| crystal | functional | remark | result | measured |
|---|---|---|---|---|
| P(010) [Cmce]/Ag2MoO4(110) [Fd-3m] interface | r2SCAN+rVV10 with HSE06 band edges | - | hole barrier from the film into the substrate 1.50 eV; electron barrier from the substrate into the film -1.60 eV | - |
| AlInP2(112) [P-4m2] [zincblende (110)]/AlGaAs2(100) [P-4m2] [zincblende (110)] interface, coincidence cell 3 | r2SCAN+rVV10 with dielectric-dependent hybrid r2SCAN band edges | not checked against measurements | hole barrier from the film into the substrate -0.42 eV; electron barrier from the substrate into the film 0.10 eV | - |
| Fm-3m MnS(100) on P63/mmc YCuO2(10-10) | r2SCAN+rVV10 with HSE06 band edges | - | hole barrier from the film into the substrate 0.92 eV; electron barrier from the substrate into the film -0.19 eV | - |
| MgSiAs2(001) [I-42d]/ZnSnAs2(100) [I-42d] interface | HSE06 | not checked against measurements | hole barrier from the film into the substrate -0.41 eV; electron barrier from the substrate into the film 0.68 eV | - |
| I-42d CuInSe2(110) on I-42d ZnSnAs2(110) | r2SCAN+rVV10 with dielectric-dependent hybrid r2SCAN band edges | not checked against measurements | hole barrier from the film into the substrate -0.31 eV; electron barrier from the substrate into the film -0.16 eV | - |
| SiO2(110) [I-42d]/Bi2O2Te(101) [I4/mmm] interface | r2SCAN+rVV10 with HSE06 band edges | - | hole barrier from the film into the substrate -3.77 eV | - |
| InP(110) [F-43m]/Ge(110) [Fd-3m] interface, coincidence cell 3 | r2SCAN+rVV10 with dielectric-dependent hybrid r2SCAN band edges | this method missed its lab check | hole barrier from the film into the substrate -0.98 eV; electron barrier from the substrate into the film -0.06 eV | the interface of Ge with InP: valence band offset 0.64 eV (Ge's edge is the higher, photoemission), conduction band offset 0.04 eV (in size, (110) face, amorphous Ge overlayer, photoemission) |
| F-43m GaN(110) on F-43m BP(110) | r2SCAN+rVV10 with dielectric-dependent hybrid r2SCAN band edges | - | hole barrier from the film into the substrate -2.28 eV | - |